Calculations on FeCo [Fd-3m] with r2SCAN yield a D_calc of 8.40 g cm⁻³, an E_hull (compound itself excluded from the hull) of 120 meV/atom, a cohesive energy of the solid of 4.79 eV/atom and a DOS at EF of 0.64 per eV per atom. In experiments on FeCo (phase not stated), the density is 8.3 g/cm³ (Permendur, nominal 50% Co).